DFT results

| crystal | symmetry | system | theory | remark | result | experimental value |
|---|---|---|---|---|---|---|
| Nb2Zn17 | R-3m | - | DFT-r2SCAN | - | ΔHf -0.01 eV atom⁻¹ | - |
| NiScLaP₂ | P-3m1 | - | DFT-r2SCAN | - | D_calc 5.30 g cm⁻³; energy above the convex hull of competing phases 36 meV per atom; E_coh per atom 5.34 eV atom⁻¹; density of states at the Fermi energy 0.25 per eV per atom | - |
| BaAg2SnS4 | I222 | - | DD-RSH-CAM with spin-orbit coupling | - | calculated minimum direct energy gap less the fundamental gap with the dielectric-dependent range-separated hybrid DD-RSH-CAM 0.64 eV | - |
| Pd9ZnSb2 | P4/mmm | - | DFT-PBEsol | - | D_calc 11.45 g cm⁻³; density of states at the Fermi energy 0.30 per eV per atom | - |
| AuSi₂₉N₄₀ | P1 | (001) face | DFT-r2SCAN | - | surface energy γ 2.15 J m⁻² | - |
| A15 Nb3Os | Pm-3n | (100) surface | DFT-PBEsol | - | surface energy γ 2.93 J m⁻² | - |
| Gd7YMo12O48 | Cm | - | DFT-r2SCAN | the magnetic order is undecided | net spin moment 0.10 μB per atom | - |
| InZnAgTe₃ | C222₁ | - | the study of doping limits (r2SCAN, against HSE06's band edges) | - | Fermi-level limit for hole doping, measured upward from the top of the valence band 0.19 eV; E_CBM − E_pin for n-type doping 0.24 eV; min(n-type doping limit below CBM, p-type doping limit above VBM) 0.19 eV | - |
| triazidoheptazine | P6₃/m | - | DFT-HSE06 | - | calculated band gap 3.62 eV | - |
| AlCu₂Ba₂ | R-3m | - | DFT-r2SCAN | the magnetic order is undecided | net spin moment 0.07 μB per atom | - |
| ReGe₂ | Pnma | - | DFT-r2SCAN | - | ΔHf 0.16 eV atom⁻¹ | ReGe2 (phase not stated): formation enthalpy = -8.37 kJ/mol (vapor-tension measurements) |
| Ba3Fe3NbSi2O14 | P321 | - | DFT-HSE06 | - | ΔHf -2.66 eV atom⁻¹ | - |